F trapped at a vacancy of Al in PtAl2 (space group Fm-3m) (F next to 2 Al, one Pt atom moved from its own site to a site of Al) was studied in r²SCAN+rVV10 on rescaled r²SCAN geometries (remark: not checked against measurements; the lowest interstitial has a host atom off its site, which may take a high barrier to reach; in the undisturbed crystal it would dissolve less, bind to vacancies more strongly and perhaps move faster), where its binding energy Eb between the vacancy and the F interstitial (zero-point vibrations omitted, positive if binding is favourable) equals 0.44 eV and its Eb(F–vacancy) for interstitial F (positive = bound, incl. r²SCAN ZPE) equals 0.43 eV.
F trapped at a vacancy of N in MoN (space group Pnma) (F next to 6 Mo and 2 N) was studied in r²SCAN+rVV10 on rescaled r²SCAN geometries (remark: not checked against measurements), where its binding energy Eb between the vacancy and the F interstitial (zero-point vibrations omitted, positive if binding is favourable) equals 3.79 eV and its Eb(F–vacancy) for interstitial F (positive = bound, incl. r²SCAN ZPE) equals 3.82 eV.